NiLaO2 (P4/mmm, No. 123)
functional: HSE03
calculated band gap: 0.00 eV

Mo2V4N3 (C2, No. 5)
functional: r2SCAN
lowest optical phonon at the zone centre (negative if imaginary): 147.5 cm⁻¹

Mg3HgTe4 (Amm2, No. 38), uniaxial strain ∥ [001]: +1%
functional: LDA
energy relative to the unstrained cell: 0.217 meV/atom
uniaxial stress, positive in tension: 0.213 GPa

K2ThSb2 (P-3m1)
functional: PBEsol
elastic constant C33: 16.67 GPa
elastic constant C44: 13.83 GPa
Poisson's ratio (Hill average): 0.233
longitudinal speed of sound in a polycrystal: 2.657 km/s
transverse speed of sound in a polycrystal: 1.568 km/s
elastic Debye temperature: 155.3 K